Simulation summary

[r2SCAN+D3(BJ)] SnHgAg2Se2S2 (#5): mixing energy relative to Ag2HgSnS4 and Ag2HgSnSe4 in the I-42m structure = -0.836 meV atom⁻¹